Calculated properties

| Formula | Space group | System | Functional | Remark | Result |
|---|---|---|---|---|---|
| wurtzite AlN | P63mc | Y on Al's site next to a vacancy of Al, charge 0, spin 3/2, about Cs symmetry, nucleus: Al with 4 N at 1.87 to 1.88 Å, 1.88 Å from the atom with the most spin, mean of 2 alike | r2SCAN on HSE06 geometries | - | atomic spin population (Voronoi partitioning) -0.002 electrons |
| amorphous phase of In-Ga-Zn-O with 4:1:1 cation stoichiometry | - | In atom (bonded to 6 O; 3.82 Å from the defect) at an O vacancy holding one H (charge -1; as H on metal; the missing O was bonded to 4 In; nearest metals In at 1.6 Å, In at 2.0 Å, In at 2.3 Å, In at 2.7 Å and In at 3.8 Å) | LAK on r2SCAN geometries | such values missed their lab check, which had only other elements; a learned potential made the glass; it may ionize in a larger cell; metals trap two of the electrons, and in HSE06 such forms are almost never as stable as charge +1; the sign means little, as η is near 1 | ¹¹⁵In quadrupolar coupling constant C_Q 190 MHz |